First-principles data

CCSD(T)//ωB97X-D3(BJ) run on gas-phase dissociative electron attachment e⁻ + Hnacnac → nacnac⁻ + H, parent molecule: N,N'-dimethyl-2,4-pentanediimine (enamine), nacnac: the neutral radical of the N,N'-dimethyl-2,4-pentanediiminato ligand (remark: not checked against measurements) finished: thermochemical threshold energy at 0 K = 2.10 eV
r2SCAN on r2SCAN+rVV10 geometries run on amorphous Al2SiO5, reaction Al-O + NH3 → Al-NH2 + H-O of one molecule with one Al-O bond, at one 1.8 Å bond picked as typical, with the attacked Al bonded to 4 O, and the leaving O to 3 Al at angles of 123° and 127° to the bond (remark: barely checked against measurements; a learned potential made the glass; other bonds change too; probably about 0.2 eV too low, to judge by coupled cluster on molecules; the search is unsure in glasses with a metal; includes the molecule's move from another atom, where it may react more easily; the attacked bond doesn't fully break) finished: activation barrier (from the molecule's lowest state beside the bond) = 0.88 eV
harmonic transition-state theory on r2SCAN+rVV10//rev-vdW-DF2 run on reaction Ru(C2H4)Cp(CO)2* → RuCp(CO)2* + C2H4* on Ru(0001) (remark: the same calculation in rev-vdW-DF2 missed its lab check on barriers; the path may rise further; only an estimate, as no saddle converged) finished: log10 of the backward rate constant in s⁻¹ (300 °C, per site at unit coverages) = 6.3
r2SCAN+rVV10 run on α-cristobalite SiO₂(101) with OSiMe3 and OH coverages of 2.4 and 2.4 nm⁻², Si atom (in a molecule with no bond to the surface; bonded to 3 O and C) of intact adsorbed Si(nPr)(OMe)3, coverage 0.61 per nm² (remark: one of several forms of this termination) finished: shortest bond length Si-O = 1.62 Å, longest bond length Si-O = 1.65 Å, bond length Si-C = 1.85 Å, height above the adsorbate-free surface's top heavy atom = 0.3 Å
r2SCAN+rVV10 run on antipolar orthorhombic (Pbca) HfO2 with N on 3.12% of the anion sites and compensating vacancies on 1.56% of the O sites, clamped to the polar phase's (111) plane at 0% biaxial strain, in its own lowest orientation, Hf32O61N2 cell finished: effective coordination number of Hf = 6.8, mean bond length of Hf = 2.134 Å, effective coordination number of O = 3.4, mean bond length of O = 2.133 Å, effective coordination number of N = 3.8, mean bond length of N = 2.116 Å
r2SCAN run on Zn₂SnO₄ (P₄₁₂₂) with 12.5% of the Zn sites occupied by Ga (3.1×10²¹ cm⁻³), periodic array of neutral dopants, site beside 6 O, at the undoped r2SCAN lattice, site symmetry 2, no spin-orbit coupling (remark: not checked against measurements; another form is close in energy, and other methods may prefer it) finished: shift of the conduction band edge on doping (aligned at the host's cores) = -0.263 eV, spectral weight kept by the conduction band edge = 98 %, share of the conduction band edge on Ga = 5.2 %
r2SCAN run on amorphous InZnO_x (In/Zn = 1/3), O atom (neighbours Zn at 1.90 Å (which has 4 O), Zn at 1.91 Å (4 O), Zn at 1.96 Å (4 O), In at 2.17 Å (6 O)), defect-free, quenched sample 5 (remark: not checked against measurements; a learned potential made the glass) finished: initial-state O 1s binding-energy shift (relative to its element's mean in the defect-free film) = 0.37 eV
rev-vdW-DF2//r2SCAN+rVV10 run on silicon (110) passivated with hydrogen except at the sites involved, reaction SnCl3* + H* → SnCl2* + HCl(g) (elimination from an adsorbed fragment; the group's Cl leaves with the other site's H, and its Sn atom bonds to that site) at two bonded surface atoms (Ge-SnCl3 and Ge-H), 1.25 nm² cell (remark: not checked against measurements; no saddle was found) finished: activation barrier = 1.92 eV, overall barrier (largest rise from any state to a later one, desorption included) = 1.92 eV
r2SCAN run on aluminum nitride, Sb substituting for N, net spin 1 μB at charge +1 and 0 μB at charge 0 (remark: such values missed their lab check) finished: relaxation energy (charge +1, from the geometry of charge 0) = 0.67 eV, Huang Rhys factor (charge +1, from the geometry of charge 0) = 12, effective phonon energy (charge +1, along the +1/0 configuration coordinate) = 44 meV, relaxation energy (charge 0, from the geometry of charge +1) = 0.73 eV, Huang Rhys factor (charge 0, from the geometry of charge +1) = 13, effective phonon energy (charge 0, along the +1/0 configuration coordinate) = 46 meV
PBEsol run on clean Al(111) surface, band of the C-O stretch of CO bonded to Mo (the lower in wavenumber of 2 such; 4 modes per cell) at the reacting site after the step Mo(CO)6 → Mo(CO)5* + CO*, 1.1 nm² cell (remark: such values missed their lab check in r2SCAN+rVV10; the product may have lower forms) finished: harmonic wavenumber (intensity-weighted mean) = 1994 cm-1
HSE06 + transition-state theory with r2SCAN prefactors run on interstitial hydrogen in amorphous Ga₂O₃, 180-atom sample no. 8 (remark: a learned potential made the glass; the activation energy is too high, to judge by measurements) finished: log10 of the defect's diffusivity in cm²/s (charge +1, at 100 °C) = -17.7, log10 of the defect's diffusivity in cm²/s (charge +1, at 200 °C) = -14.3, log10 of the defect's diffusivity in cm²/s (charge +1, at 300 °C) = -12.1, log10 of the defect's diffusivity in cm²/s (charge +1, at 400 °C) = -10.7
HSE06 run on beta-silicon carbide, Be substituting for Si, 3C polytype, charge -1, spin 1/2, about C3v symmetry, nucleus: Si with 4 C at 1.88 to 1.89 Å, 4.64 Å from the atom with the most spin, mean of 3 alike (remark: the isotropic part lacks core polarization) finished: isotropic ²⁹Si hyperfine coupling a = -2.17 MHz, axial ²⁹Si hyperfine coupling b (A∥ = a + 2b) = -1.05 MHz
r2SCAN run on amorphous In-Ga-Zn oxide (In:Ga:Zn = 1:4:1), In atom (bonded to 6 O; 3.67 Å from the defect) at interstitial H (charge -1; as a hydroxyl; nearest metals Ga at 2.5 Å, Ga at 2.6 Å, In at 2.8 Å, Ga at 2.8 Å and Ga at 3.6 Å) (remark: not checked against measurements; a learned potential made the glass; metals trap two of the electrons, and in HSE06 such forms are almost never as stable as charge +1; without the cell's charged background, about 0.2 eV higher per unit of positive charge; with the core hole its sign may differ) finished: initial-state In 1s binding-energy shift (relative to its element's mean in the defect-free film) = -0.10 eV, initial-state In 1s binding-energy shift (relative to the same atom without the defect) = 0.00 eV
LAK on r2SCAN geometries run on amorphous In-Ga-Zn-O (In:Ga:Zn = 2:1:3), In atom (bonded to 6 O; 2.72 Å from the defect) at an O vacancy (charge +2; the missing O was bonded to 2 In and 2 Zn; nearest metals Zn at 1.8 Å, In at 2.6 Å, Zn at 2.6 Å, In at 2.7 Å and In at 3.4 Å) (remark: such values missed their lab check, which had only other elements; a learned potential made the glass; includes a lasting rearrangement of the glass) finished: quadrupole coupling C_Q of ¹¹⁵In = -159 MHz
r2SCAN+rVV10 run on hydroxylated monoclinic ZrO₂(1̄11) surface (4.5 bridging OH/nm²), N atom (bonded to H and 2 C) of intact adsorbed imidazole, coverage 0.75 per nm² finished: bond length N-H = 1.01 Å, shortest bond length N-C = 1.35 Å, longest bond length N-C = 1.38 Å, height above the adsorbate-free surface's top heavy atom = 2.8 Å
transition-state theory on r2SCAN+rVV10 run on one adsorbed Nb atom on an Ta(110) substrate (remark: this method missed its lab check on barriers; functionals disagree on its spin) finished: rate per path of hopping in the easiest direction (25 °C) = 240000 s⁻¹, rate per path of hopping in the easiest direction (100 °C) = 6.1e+06 s⁻¹, rate per path of hopping in the easiest direction (250 °C) = 2.5e+08 s⁻¹, rate per path of hopping in the easiest direction (400 °C) = 1.9e+09 s⁻¹
r2SCAN run on titanium disilicide [Fddd], suspended (111)-oriented film, 0.87 nm in thickness,, with a the shortest axis and c the longest, 14 atomic layers, both faces Si-terminated and cut 0.28 Å above the next Si layer, with 4.4 N atoms/nm² adsorbed in an ordered layer on the top face, 300 K, current along [10-1] (remark: not checked against measurements) finished: ballistic conductance per width = 3.98 G₀/nm, ballistic conductance per cross-sectional area = 0.355 ×10¹⁵ S/m², ratio to the bulk's ballistic conductance per area = 0.610, ratio to the bulk's conductivity (at the same constant relaxation time) = 0.242
ωB97M-V/C-PCM//B3LYP-D4 run on the aqueous cleavage of the Ge-O bond of GeF3-OSi(OH)3 (a cluster model of a silicate of Ge) by HF, 3 further explicit waters, etchant at 1 mol/L, associative path (remark: this method missed its lab check; no saddle was found, so a constrained structure stands in for it) finished: Gibbs energy of the first transition state relative to the separated reactants (Ge-O forms, 25 °C) = 25.8 kJ/mol
HSE06 on r2SCAN geometries run on amorphous In-Ga oxide (In:Ga = 1:2), Ga atom (bonded to 4 O; 3.67 Å from the defect) at an O vacancy holding one H (charge -1; as H on metal; the missing O was bonded to 3 Ga; nearest metals Ga at 2.0 Å, Ga at 2.0 Å, Ga at 2.6 Å, In at 3.2 Å and Ga at 3.3 Å) (remark: such values missed their lab check; a learned potential made the glass; metals trap two of the electrons, and in HSE06 such forms are almost never as stable as charge +1) finished: quadrupole coupling C_Q of ⁷¹Ga = -19.2 MHz
r2SCAN+rVV10 run on bare InP(110), reaction Sb (adatom) + P (top layer) → Sb (top layer) + P (adatom) (an adatom's exchange into the top layer), 1.47 nm² cell (remark: not checked against measurements) finished: activation barrier = 1.00 eV, reverse barrier (from an intermediate) = 0.49 eV
rev-vdW-DF2 with HSE06 band edges run on rhombohedral bismuth telluride [R3̄m], Ag substituting for Bi, with the pure elements as reservoirs (remark: not checked against measurements) finished: formation energy with Fermi level in mid gap = 1.02 eV, most stable charge with Fermi level in mid gap = -2 e
rev-vdW-DF2 run on the reaction acac* → CH3C(O)CHC(CH2)O* + H* on Rh(100), acac: acetylacetonate (remark: not checked against measurements) finished: reaction energy (each species adsorbed separately) = -0.43 eV
ωB97M-V//ωB97X-D3(BJ) run on gas-phase MoO₂F₂ + HN(CH₃)₂ ⟶ MoO₂(N(CH₃)₂)F + HF (remark: this method missed its lab check on transition metals' reaction enthalpies) finished: reaction enthalpy at 298 K = 18.0 kJ/mol, Gibbs energy of reaction at 100 °C and 1 bar = 25.9 kJ/mol, Gibbs energy of reaction at 200 °C and 1 bar = 28.2 kJ/mol, Gibbs energy of reaction at 300 °C and 1 bar = 30.2 kJ/mol, Gibbs energy of reaction at 400 °C and 1 bar = 32.2 kJ/mol
rev-vdW-DF2 run on TS geometry for migration of atomic hydrogen into Mo(100), 1.3 H atoms/nm², between its most stable site up to 2.15 Å deep and that 2.15 to 4.3 Å deep finished: largest displacement of a host atom = 0.35 Å, strain energy of the host lattice = 0.33 eV
r2SCAN with half a core hole run on amorphous InGaO_x (In/Ga = 2/1), O atom (of a hydroxyl; neighbours In at 2.13 Å (which has 5 O), In at 2.14 Å (6 O); H at 0.977 Å; 0.98 Å from the defect) at interstitial H (charge +1; as a hydroxyl; nearest metals In at 2.6 Å, In at 2.8 Å, In at 2.8 Å, Ga at 3.3 Å and In at 3.6 Å), 1 eV broadening, energy scale calibrated to ZnO's measured peak (remark: not checked against measurements; a learned potential made the glass) finished: peak cross-section of the O K-edge absorption (1st of 3 peaks) = 0.74 Mb, peak cross-section of the O K-edge absorption (2nd of 3 peaks) = 1.09 Mb, peak cross-section of the O K-edge absorption (3rd of 3 peaks) = 0.55 Mb
HSE06 run on an Al vacancy near the interface of SiO2 on the polar faces of Al0.25Ga0.75N, 3.1 Å into the Al0.25Ga0.75N from interface 1, the metal face, (0001), of Al0.25Ga0.75N against SiO2, at a site bonded to 4 N, Fermi level at the VBM of Al0.25Ga0.75N, against fcc Al (remark: one site in one model; the defect moves or rebonds away from this site; a hybrid's energy for a metal is a doubtful reference; not checked against measurements) finished: formation energy (charge +2) = 7.64 eV
PBE0-D3(BJ)/SMD//B3LYP-D4 run on breaking of the Si-Ge bond in a cluster model of SiGe, SiH(GeH₃)F-GeH₃, on reaction with HF in the aqueous phase, 3 further explicit waters, etchant at 1 mol/L, associative path (remark: this method missed its lab check; ωB97M-V's barriers for Ge and SiGe are far above those from measured etch rates) finished: Gibbs energy barrier at 25 °C (largest rise from the reactants or any minimum reached first) = 75.9 kJ/mol, log10 of the Eyring rate per bond in s⁻¹ (25 °C, 1 mol/L of etchant) = -0.5
ωB97X-D3(BJ) run on gas-phase ligand exchange Ga(CH3)3 + Al(N(CH3)2)3 → Ga(N(CH3)2)(CH3)2 + Al(N(CH3)2)2(CH3) finished: Ga-N distance (new bond in the first product) = 1.83 Å, Ga-N Mayer bond order (new bond in the first product) = 1.11, Hirshfeld charge on the Ga in the first product = 0.51 e, Al-C distance (new bond in the second product) = 1.95 Å, Al-C Mayer bond order (new bond in the second product) = 1.10, Hirshfeld charge on the Al in the second product = 0.57 e
r2SCAN+rVV10 run on Si2H6 adsorbed on bare GaN(10-10), coverage 1.01 per nm², intact (remark: at best metastable, as a reacted form is lower in r2SCAN+rVV10) finished: vacuum level shift on adsorption = -0.28 eV
r2SCAN + transition-state theory with a kT/h prefactor run on O vacancy in the near-interface region of Al-doped HfO₂/SiO₂ on Si(001), 0.8 Å into the amorphous SiO2 from interface 2, the first interface of SiO2 with HfO2, total charge 0, reaction: Si-Si + a free H atom → Si• + H-Si, or a bridge of H (remark: one path at one site in one model; may include a change elsewhere in the stack; not checked against measurements) finished: log10 of the zero-point-corrected reverse rate per second (at 125 °C) = 3.3, log10 of the zero-point-corrected reverse rate per second (at 400 °C) = 7.4
rev-vdW-DF2 run on the reaction SiN(CH3)2* + H* → HN(CH3)2* + Si* on Sc/Si-terminated ScSi(010) (axes c < a < b) (remark: this method missed its lab check; a lower path, on which other bonds change too, may exist) finished: activation barrier from the separately adsorbed reactants = 1.84 eV
r2SCAN run on tantalum disilicide [P6₂22], cleavage along the (0001) plane, C40 structure, cut between atomic planes 2.19 Å apart, with Ta and Si outermost on both sides finished: rigid separation energy (at a rigid opening of 0.15 Å) = 0.183 J/m², rigid separation energy (at a rigid opening of 0.3 Å) = 0.615 J/m², rigid separation energy (at a rigid opening of 0.45 Å) = 1.169 J/m², rigid separation energy (at a rigid opening of 0.54 Å) = 1.522 J/m², rigid separation energy (at a rigid opening of 0.6 Å) = 1.758 J/m², rigid separation energy (at a rigid opening of 0.8 Å) = 2.518 J/m²